{"formula": "fcc Cu Σ9 (221)[1-10] symmetrical tilt grain boundary with Bi impurity", "case": "Cu substitutional site, 2.7 Å off the boundary plane, 1 solute/0.77 nm²", "xc": "DFT (r2SCAN)", "remark": "this method missed its lab check", "segregation energy from a substitutional site in bulk Cu (negative if bound) [eV]": -0.20}